First-principles data

Task: estimate the BEEF-vdW result for cubic Cu4IrCo3Hf4Sc4 (P-43m) (remark: doubtful: it includes the strain energy of another functional's geometry).
Answer: E_form -0.3 eV atom⁻¹

Task: estimate the LDA result for rhombohedral Cs-Li-Tl-Bi compound CsLiTlBi (R3m) (remark: doubtful: it includes the strain energy of another functional's geometry).
Answer: E_form -0.4 eV atom⁻¹

Task: estimate the r²SCAN result for monoclinic ordered Sn2HgSeS0.5Te1.5 (Pm).
Answer: E_form -0.3 eV atom⁻¹

Task: estimate the LDA result for orthorhombic Ru-Ir compound Ru3Ir (Imm2) (remark: doubtful: it includes the strain energy of another functional's geometry).
Answer: E_form 0.0 eV atom⁻¹

Q: What does PET-OMAD-S (machine-learned potential) give for orthorhombic YScGe2 (yttrium scandium germanide) (Pmc21)?
A: The E_form is -0.9 eV atom⁻¹.

Q: What does r²SCAN give for In6As5Sb (P-4m2)?
A: The E_form is -0.4 eV atom⁻¹.

Q: What does HSE give for orthorhombic Ba2PdTe (barium palladium telluride) (Imma)?
A: The E_form is -1.3 eV atom⁻¹.

Task: estimate the SevenNet-l3i5 (machine-learned potential) result for RhCu2 (P-3m1).
Answer: E_form 0.1 eV atom⁻¹

Task: estimate the GGA-PBEsol result for tetragonal ordered AlAs0.25Sb0.75 (I-42m).
Answer: E_form -0.2 eV atom⁻¹

Task: estimate the MACE-MPA-0+D3(BJ) (machine-learned potential) result for a nanosheet of monoclinic ordered W0.4Mo0.6S1.2Se0.8 (Cm) (1-layer slab).
Answer: E_form -0.7 eV atom⁻¹

Q: What does HSE give for trigonal Ni-Ga-Al compound Ni2Ga2Al (P-3m1) (remark: doubtful: it includes the strain energy of another functional's geometry)?
A: The E_form is -0.6 eV atom⁻¹.

Task: estimate the WC result for orthorhombic YAsSe (Pnma) (remark: doubtful: it includes the strain energy of another functional's geometry).
Answer: E_form -1.5 eV atom⁻¹

Q: What does GGA-PBEsol give for tetragonal Hf-Nb-Zn compound Hf2Nb2Zn (I4/mmm)?
A: The E_form is -0.1 eV atom⁻¹.

Q: What does r²SCAN give for orthorhombic MgHfTiO5 (magnesium hafnium titanium oxide) (Cmc21)?
A: The E_form is -3.5 eV atom⁻¹.

Q: What does vdW-DF3-opt1 give for MgAu7Al2 (I4/mmm) (remark: doubtful: it includes the strain energy of another functional's geometry)?
A: The E_form is -0.4 eV atom⁻¹.

Q: What does MS-PBEl give for rhombohedral Y-Ag-Al compound Y3Ag2Al7 (R-3m) (remark: doubtful: it includes the strain energy of another functional's geometry)?
A: The E_form is -0.5 eV atom⁻¹.